Calculated properties

According to r²SCAN, AlRu4Sc5 [P4/mmm] has a field gradient Vzz (Al) of -0.56 ×10²¹ V/m², a field gradient's asymmetry (Al) of 0.00, a quadrupole coupling size (Al) of 1.98 MHz and a highest NQR line (Al) of 0.595 MHz.